Formula  Space group  System  Functional  Result
Fe2Ir3Zn  P4/mmm  (101) surface, 5.2 Å film  DFT-PBEsol  workfunction 4.84 eV
ScHf$_{4}$N$_{4}$  I4/m  -  PET-OMat-S (machine-learned potential)  Voigt–Reuss–Hill shear modulus 125.3 GPa; VRH Young's modulus 310.4 GPa; elastic stiffness coefficient c$_{11}$ 350.0 GPa; elastic stiffness coefficient c$_{12}$ 122.9 GPa; elastic stiffness coefficient c$_{13}$ 97.50 GPa; elastic stiffness coefficient c$_{33}$ 454.5 GPa